When an N atom (in C6H18HfN3OZn; bonded to 2 C and Hf; one of 2 alike) of the adsorbed product of the step Zn-O-H* + Hf(NMe2)4 → Zn-O-Hf(NMe2)3* + HNMe2 (earlier: ZnMe2 binds at O-H and loses Me as CH4, then H2O replaces the grafted group's Me with OH, releasing CH4) on α-cristobalite SiO2(101) slab with single (Q3) silanols at a coverage of 4.9 nm⁻² (adsorbate coverage of 0.61 per nm²) is calculated with PBEsol ΔSCF on r²SCAN+rVV10 geometries (remark: its lab check passed, but had no case like this; the product may have lower forms), the N 1s core-level binding energy (CLBE, from the surface's pre-adsorption vacuum level, aligned to one measured peak) is 403.79 eV.

We ran ωB97X-D3(BJ) on gaseous WPhF5⁻ (doublet, anion of: pentafluoro(phenyl)tungsten) and found that its centre-to-ligand W–C distance is 2.175 Å, its shortest W–F bond length (central atom to ligand) is 1.862 Å, its longest W–F distance from the central atom to a ligand is 1.962 Å, its smallest C–W–F bond angle is 89 °, its largest carbon–tungsten–fluorine bond angle is 180 ° and its minimum bond angle θ(F–W–F) is 89 °.

We ran r²SCAN ΔSCF on a hydroxyl's O at interstitial H (charge -1; with two electrons trapped on metals) in amorphous In-Ga-Zn oxide (In:Ga:Zn = 4:2:3) (remark: a learned potential made the glass; without the cell's charged background, about 0.2 eV higher per unit of positive charge; most sites may ionize in a larger cell; some sites include a lasting rearrangement of the glass; most sites are probably less stable than at charge +1) and found that its mean O 1s binding energy of the 3 sites bound to 3 In minus that of all O atoms in the defect-free film is 1.03 eV and its mean O 1s binding-energy shift of the 4 sites coordinated by 1 In and 2 Zn, referenced to the mean for O in the defect-free film is 1.23 eV.

When interstitial F at the asymmetric 52.2° grain boundary (3 -4 0)/(2 -11 10) (Σ75) in bcc Mo (site ranked 16 of 129 from the most stable by a learned potential, 0.67 solute atoms per nm²) is calculated with r²SCAN + Landauer transport (remark: this method missed its lab check on pure metals' clean boundaries), the segregation-induced change in GB specific resistance is 0.013 fΩ m², the areal resistance is 0.958 fΩ m², the mean reflection coefficient for electrons arriving from the (3 -4 0) grain is 53.4 %, the mean reflection coefficient for electrons arriving from the (2 -11 10) grain is 52.6 % and the Landauer–Büttiker conductance per unit area is 0.5535 ×10¹⁵ S/m².

When the reaction C3H9Si* + H2 → C3H10Si + H* at a full inhibitor layer of (dimethylamino)trimethylsilane (bound by SiMe3(NMe2) + H* → SiC3H9* + C2H7N; 2.5 per nm²) on amorphous HfO2 film surface with an areal OH density of 6.7/nm² (1.19 nm² slab cell, gas phase at 10 Pa) is calculated with transition-state theory on r²SCAN+rVV10 (remark: this method missed its lab check on layers' densities and losses; one patch of a glass that a learned potential made; with estimated vibrations), the log10 of the forward prefactor in s⁻¹ at 250 °C, with the adsorbed state as the initial state is 10.3 and the log10 of the forward rate constant from the adsorbed state (s⁻¹) at 250 °C is -13.0.

When the gas-phase dissociative ionization e⁻ + HfCl4(PH3) → HfCl4 + PH3⁺ + 2 e⁻ is calculated with ωB97M-V//ωB97X-D3(BJ) (remark: not checked against measurements), the thermodynamic threshold energy at 0 K is 10.22 eV.

When substitutional Rh on the In site in zinc-blende InP (space group F-43m) is calculated with r²SCAN+rVV10 with HSE06 band edges, the lowest value of q among the stable charge states is -1 e.

When an O atom (neighbours Zn at 1.96 Å (which has 4 O), Zn at 1.97 Å (3 O), Ga at 2.11 Å (5 O), In at 2.19 Å (6 O); 3.38 Å from the defect) at an O vacancy holding one H (charge -1; as H on metal; the missing O was bonded to 1 In, 1 Ga and 2 Zn; nearest metals Ga at 1.9 Å, Zn at 2.1 Å, In at 2.3 Å, Ga at 2.4 Å and Zn at 2.5 Å) in melt-quenched amorphous InGaZnO4 (quench rate 270 K/ps) is calculated with r²SCAN (remark: such values missed their lab check; a learned potential made the glass; metals trap two of the electrons, and in HSE06 such forms are almost never as stable as charge +1), the C_Q(¹⁷O) is 2.15 MHz and the electric-field-gradient (EFG) asymmetry η is 0.50.

We ran r²SCAN with HSE06 band edges on substitutional N on the O site in O2Zr (space group P4_2/nmc) (at the chemical-potential limit giving the lowest formation energy, Δμ(N) = -1.03 eV, Δμ(O) = -4.07 eV (elemental references)) (remark: an unsure finite-size correction; not checked against measurements) and found that its defect formation energy ΔHD,q (q = +5, EF = EV) is -7.55 eV.

When diffusion of the Cu vacancy along the (211) twin boundary in θ-CuAl2 is calculated with r²SCAN (remark: not checked against measurements), the segregation energy relative to the same defect in bulk CuAl2 (negative = favourable) is -0.34 eV.

When an O atom (bonded to 3 In; to 4 In without the defect; 3.79 Å from the defect) at an O vacancy (charge +2; the missing O was bonded to 2 In and 2 Zn; nearest metals Zn at 2.0 Å, In at 2.4 Å, In at 2.4 Å, Zn at 3.0 Å and Ga at 3.4 Å) in amorphous In-Ga-Zn-O (In:Ga:Zn = 1:1:2) is calculated with HSE06 on r²SCAN geometries (remark: such values missed their lab check; a learned potential made the glass; includes a lasting rearrangement of the glass), the C_Q(¹⁷O) is 4.84 MHz.

When the reaction [CHO2]* + Mo(CO)6 → [CHO2]Mo(CO)5* + CO at a full inhibitor layer of HCOOH (bound by HCOOH + OH* → CHO2* + H2O; 4.5 per nm²), less one molecule per cell, on amorphous Al2O3 with 7.2 OH per nm² (1.11 nm² cell) is calculated with rev-vdW-DF2//r²SCAN+rVV10 (remark: not checked against measurements; one patch of a glass that a learned potential made; the slab has a lower form), the energy of the adsorbed products relative to the separated reactants is 0.30 eV and the E(separated products) − E(separated reactants) is 0.31 eV.

When the gas-phase dissociative electron attachment e⁻ + SiH3(dmae) → SiH3⁻ + dmae (dmae: 2-dimethylaminoethoxo) is calculated with ωB97M-V//ωB97X-D3(BJ) (remark: not checked against measurements), the thermodynamic threshold energy at 0 K is 3.30 eV.

We ran RPBE on H at the coincidence interface of Rh(111) with Ti-terminated TiN(111) (one solute atom per 1.00 nm², matched at 16:13 surface cells, rotated by 13.9°, TiN strained by -0.4% and -0.4%) (remark: the same calculation in r2SCAN missed its lab check; an idealized interface, with no sites tried inside the TiN; the conductor would break within itself first) and found that its Rice-Wang change in work of separation per solute atom, solute on the TiN fracture surface (negative if embrittling) is -1.24 eV.

When a 6-layer stack of InSe in AbbA BccB AbbA BccB AbbA BccB stacking (sites lettered from the bottom, anions in capitals) is calculated with HSE06 on r²SCAN+rVV10 geometries (remark: not checked against measurements), the CBM weight on layer 5 from the bottom is 17 % and the CBM weight on layer 6 from the bottom is 9 %.

When interstitial Al (Al_{i}) diffusion in B2Zr (space group P6/mmm) is calculated with RPBE on r²SCAN geometries (remark: not checked against measurements; a lower path may be missing), the activation energy for migration in three dimensions is 4.17 eV and the Em for the direct interstitial mechanism, solute never residing on a host site is 0.53 eV.

We ran ωB97M-V//ωB97X-D3(BJ) on gaseous HfCl(NMe2) (name: chloro(dimethylamido)hafnium) and found that its Hf(5d) character of the attached electron's orbital at the anion's equilibrium geometry is 92 %, its proportion of the additional electron's orbital in the relaxed negative ion not described by the free atoms' occupied shells is 7 % and its RMS orbital radius of the additional electron in the relaxed negative ion is 1.6 Å.

We ran DD-r²SCAN on interstitial O next to interstitial O in cubic Y2O3 (space group Ia-3) (in its lowest form at each charge) (remark: not checked against measurements) and found that its (+1/0) level relative to the valence band maximum is 1.48 eV, its shift per unit pressure of the (+1/0) defect level measured from the valence band edge, ET − EV is -16 meV/GPa and its pressure coefficient of EC − ε(+1/0) is 45 meV/GPa.

When a complex of substitutional Ga on the Si site and a H interstitial defect in zinc-blende Si0.5Ge0.5 (ordered alloy host, Cs-symmetric defect with charge 0) is calculated with HSE06 at r²SCAN's lattice, the length of the H–Ge bond at the defect center in a supercell of 64 lattice sites with single-k-point sampling is 1.577 Å.

We ran ωB97M-V//ωB97X-D3(BJ) on the gas-phase dissociation GaF3(CO)⁺ (in loosely held pieces) → GaF2(CO) + F⁺ (remark: not checked against measurements; DFT may falsely share the charge between the ion's pieces) and found that its reaction energy for dissociation at 0 K is 10.38 eV.

When an extra Ir atom in amorphous Ta2N (relaxed from the largest voids, mean over sites) is calculated with r²SCAN (remark: not checked against measurements; a learned potential made the glass), the solution energy with bulk iridium as the reference state is -0.71 eV.

When the Σ33 (554)[1-10] symmetric tilt grain boundary in fcc Cu is calculated with LAK + Landauer transport (remark: the same calculation in r2SCAN missed its lab check), the areal resistance is 0.115 fΩ m², the mean electron reflection probability is 11.4 % and the Landauer–Büttiker conductance per unit area is 0.9878 ×10¹⁵ S/m².

We ran rev-vdW-DF2 on the Si-terminated TaSi2(10-12) surface with one Si atom at 4.2 Å depth replaced by Hf (remark: this method missed its lab check on pure metals) and found that its ΔE_sub (Hf from Hf(s), Si to Si(s)) is 1.52 eV.

We ran LDA on zinc blende Al0.75Sc0.25N doped with 2.08% Y on the cation sites (fully relaxed, single Al35Sc12YN48 SQS) (remark: not checked against measurements) and found that its lattice parameter a is 4.475 Å.

We ran DD-PBE0 on HSE06 geometries on substitutional Sb on the N site in wurtzite GaN (charge +2, spin 1, about C1 symmetry, nucleus: N with 4 Ga at 1.91 to 1.98 Å, 3.16 Å from the atom with the most spin) (remark: the ground state is unsure) and found that its ¹⁴N isotropic hyperfine coupling constant is 6.05 MHz, its ¹⁴N dipolar HFCC A_dip (A∥ = A_iso + 2A_dip) is 2.76 MHz, its ¹⁴N quadrupole coupling constant e²qQ/h is 0.68 MHz and its net unpaired spin inside the atomic Voronoi polyhedron is 0.105 electrons.

We ran transition-state theory on RPBE//r²SCAN+rVV10 on the etch step (*Si)(*SiH)2SiH + H2(g) → (*SiH)2SiH2 + *SiH (H2 breaking the Si-Si back bond) on slab of Si(110) whose top-layer atoms are each capped with one H (simulation cell of 1.25 nm²) (remark: r2SCAN+rVV10 missed its lab check on barriers) and found that its log10 of the reaction rate per free site in s⁻¹ from the gas phase at 1 Torr and 25 °C is -42.5, its log10 of the reaction rate per free site in s⁻¹ from the gas phase at 1 Torr and 250 °C is -22.3 and its log10 of the reaction rate per free site in s⁻¹ from the gas phase at 1 Torr and 600 °C is -11.5.

When adsorbed SiHI3 on the Ru/Si-terminated (110) surface of CsCl-type RuSi is calculated with r²SCAN+rVV10//rev-vdW-DF2 (remark: the same calculation in rev-vdW-DF2 missed its lab check), the adsorption energy, with more negative values meaning stronger binding is -1.25 eV and the ΔEf (vs. HI(g), SiH4(g), H2(g)) is -3.35 eV.

We ran PBE0-D3(BJ)//ωB97X-D3(BJ) on the gas-phase dissociation In(OiPr)2 → In(OiPr) + OiPr (remark: not checked against measurements) and found that its bond dissociation energy at 0 K is 1.21 eV.

When AlIr(100) (space group Pm-3m) (relaxed 1×1 slab with Al and Ir terminations, thickness 17.9 Å, interlayer spacing at the cut 1.50 Å, Al-terminated side, Ir at a depth of 1.50 Å from the outermost atom) is calculated with r²SCAN, the out-of-plane displacement Δz from the bulk site (positive outward) is 0.10 Å, the lateral displacement relative to the bulk-terminated position is 0.00 Å, the QTAIM atomic charge is -2.56 e and the closest Ir-Al contact is 2.593 Å.

When an In atom (neighbours O at 2.01, 2.14, 2.20 and 2.22 Å; H at 1.85 Å; nearest metal Ga at 2.86 Å; 1.85 Å from the defect) at an O vacancy holding one H (charge +1; as H on metal; the missing O was bonded to 3 In and 1 Ga; nearest metals In at 1.9 Å, In at 2.2 Å, In at 2.6 Å, Ga at 2.7 Å and In at 3.8 Å) in amorphous In-Ga-Zn oxide (In:Ga:Zn = 3:2:1) is calculated with HSE06 ΔSCF on r²SCAN geometries (remark: not checked against measurements; a learned potential made the glass; without the cell's charged background, about 0.2 eV higher per unit of positive charge), the indium 3d core-level binding energy minus its mean value in the film without defects is 0.13 eV.

When an unsupported (111) nanosheet comprising 5 cationic layers of orthorhombic Pca21-Hf0.5Zr0.5O2 (polar direction c, Hf/Zr/Hf/Zr plane sequence, each surface loses 1 O per 45 Å² cell and gains 2 F per O lost) is calculated with PBEsol on r²SCAN+rVV10 geometries (remark: not checked against measurements), the E(parent bulk) − E(monoclinic P21/c bulk) is 55.2 meV per cation and the ΔE_vac (P+ surface minus P− surface) is -1.36 eV.

We ran PBE0-D3(BJ)//ωB97X-D3(BJ) on gaseous MoO2Cl2(NMe3) (name: dichlorodioxo(trimethylamine)molybdenum) (remark: not checked against measurements) and found that its vertical ionization energy is 10.24 eV, its adiabatic ionization energy (cation is a weakly bound complex of fragments) is 8.01 eV, its EA_vert is 1.68 eV, its adiabatic electron affinity EA_ad is 2.22 eV and its vertical electron detachment energy of the anion is 2.57 eV.